Simulation summary

With PBEsol on HSE06 geometries, we obtain for Si-site Pt in β-Si3N4 (charge -3, spin 1/2, about C1 symmetry, nucleus: Si with 4 N at 1.66 to 1.77 Å, 3.26 Å from the atom with the most spin) (remark: the isotropic part lacks core polarization) a ²⁹Si a_iso of 4.19 MHz and a ²⁹Si anisotropic hyperfine parameter b (with A∥ = a + 2b) of -1.67 MHz.